Calculated properties

crystal	symmetry	system	theory	remark	surface formation energy [J/m²]
(0 1 0)-oriented PtNiCu6 surface	C2/m	5.5 Å thick film	DFT-HSE06	doubtful: it includes the strain energy of another functional's geometry	1.6
TiVAl2	P4/mmm	(110) surface, 9.6 Å film	DFT (LDA)	doubtful: it includes the strain energy of another functional's geometry	2.1
(0 0 1)-oriented MoSi2 surface	Pnma	8.4 Å thick film	HISS	doubtful: it includes the strain energy of another functional's geometry	3.0
Ru3Pt2Ni	P3m1	(11-20) surface, 5.4 Å film	DFT-r2SCAN	-	2.7
(10-11)-oriented Ni2AuSn4 surface	R-3m	3.6 Å thick film	r²SCAN+rVV10	-	1.0
(1 1 0)-oriented Y2ScAg surface	P4/mmm	7.4 Å thick film	SevenNet-0 (machine-learned potential)	-	0.7
(11-20)-oriented RhNiCu2 surface	R-3m	5.1 Å thick film	DFT-PBEsol	-	2.4
ScSeS	C2/m	(110) surface, 14.5 Å film	r²SCAN+SOC	doubtful: it includes the strain energy of another functional's geometry	0.8
(1 1 0)-oriented CsZnI3 surface	C2/m	8.2 Å thick film	DFT-PBEsol	-	0.1
(1 1 0)-oriented HfTiMoCu surface	P4mm	9.1 Å thick film	DFT (LDA)	doubtful: it includes the strain energy of another functional's geometry	2.2
(11-20)-oriented La2IrAg surface	R-3m	8.4 Å thick film	DFT-r2SCAN	-	0.9
(11-20)-oriented HfAuIn surface	P-6m2	4.7 Å thick film	MACE-MPA-0 (machine-learned potential)	-	0.8
(11-20)-oriented Sc2Zr3Zn2 surface	R3m	11.9 Å thick film	BEEF-vdW	doubtful: it includes the strain energy of another functional's geometry	1.5
(0 1 0)-oriented MgIn3Sn2 surface	Cmmm	7.1 Å thick film	DFT-PBEsol	-	0.4
(0001)-oriented Ca3Sn surface	P6_3/mmc	5.6 Å thick film	DFT-r2SCAN	-	0.7
Sr2CeO4	Pbam	(100) surface, 9.1 Å film	SevenNet-0 (machine-learned potential)	-	1.0
(1 1 0)-oriented CaYPt2 surface	Fm-3m	12.1 Å thick film	DFT-r2SCAN	-	1.0
(1 0 0)-oriented TlSbO4 surface	Cmmm	3.4 Å thick film	PET-MAD-S 1.6 (machine-learned potential)	-	2.1
(10-11)-oriented Mg2Sc2Ag3 surface	R-3m	8.1 Å thick film	DFT-PBEsol	-	1.2
ZrTi4Co	P4/mmm	(110) surface, 8.4 Å film	EAM (force field)	-	1.5
InGa4As5	Cm	(010) surface, 6.1 Å film	DFT-HSE06	-	0.7
(10-10)-oriented LaIrSn surface	P-62m	6.4 Å thick film	DFT-r2SCAN	-	1.1
(10-11)-oriented Ti2Au2C surface	R-3m	5.2 Å thick film	DFT-r2SCAN	-	1.6
BaIrIn2	Cmcm	(001) surface, 8.1 Å film	MACE-MPA-0 (machine-learned potential)	-	0.7